Computed values

When intermetallic Zr$_3$Mn (space group Cmcm) is calculated with DFT-r2SCAN (remark: metallic, and in good metals electrons carry most of the heat), the K/μ is 2.73, the longitudinal wave velocity is 4.52 km/s, the transverse sound velocity is 2.24 km/s, the Debye velocity is 2.52 km/s, the Debye temp. is 270 K and the theoretical minimum κ$_L$ is 0.65 W/(m K). When intermetallic Ti$_6$FeZn (space group I4/mmm) is calculated with DFT-r2SCAN (remark: metallic, and in good metals electrons carry most of the heat), the K/μ is 2.12, the longitudinal wave velocity is 5.55 km/s, the transverse sound velocity is 2.98 km/s, the Debye velocity is 3.33 km/s, the Debye temp. is 395 K and the theoretical minimum κ$_L$ is 1.0 W/(m K). When BaAg$_2$SiSe$_3$S (space group P1) is calculated with r2SCAN+rVV10, the K/μ is 2.49, the longitudinal wave velocity is 3.54 km/s, the transverse sound velocity is 1.81 km/s, the Debye velocity is 2.03 km/s, the Debye temp. is 207 K and the theoretical minimum κ$_L$ is 0.47 W/(m K). We ran r2SCAN+U on CaLaFeSbO6 (space group P1) and found that its K/μ is 2.53, its longitudinal wave velocity is 6.14 km/s, its transverse sound velocity is 3.12 km/s, its Debye velocity is 3.50 km/s, its Debye temp. is 447 K and its theoretical minimum κ$_L$ is 1.3 W/(m K).